According to r2SCAN meta-GGA, Gd2ZrC2Cl (P-3m1) has a weighted surface energy γ̄ (Wulff shape) of 0.86 J m⁻², a flatness of the minimum-surface-energy crystal shape of 2.01, an elongation ratio of the Wulff shape of 1 and a formation energy at a particle size of 5 nm of -1.006 eV atom⁻¹. According to r2SCAN meta-GGA, SD-Li2PO2N has a weighted surface energy γ̄ (Wulff shape) of 1.02 J m⁻², a fractional area of the dominant set of symmetry-equivalent faces on the Wulff polyhedron of 49 %, a flatness of the minimum-surface-energy crystal shape of 2.04, an elongation ratio of the Wulff shape of 1.49, a Wulff crystal sphericity of 0.79 and a formation energy at a particle size of 5 nm of -1.962 eV atom⁻¹. According to r2SCAN meta-GGA, Ca2MnIrSi2 (calcium manganese iridium silicide) (P-4m2) has a weighted surface energy γ̄ (Wulff shape) of 0.84 J m⁻², a fractional area of the dominant set of symmetry-equivalent faces on the Wulff polyhedron of 48 %, a flatness of the minimum-surface-energy crystal shape of 2.23, an elongation ratio of the Wulff shape of 1, a Wulff crystal sphericity of 0.84 and a formation energy at a particle size of 5 nm of -0.522 eV atom⁻¹. According to r2SCAN meta-GGA, B1 YN has a weighted surface energy γ̄ (Wulff shape) of 1.13 J m⁻², a fractional area of the dominant set of symmetry-equivalent faces on the Wulff polyhedron of 100 %, a flatness of the minimum-surface-energy crystal shape of 1, an elongation ratio of the Wulff shape of 1, a Wulff crystal sphericity of 0.81 and a formation energy at a particle size of 5 nm of -1.805 eV atom⁻¹.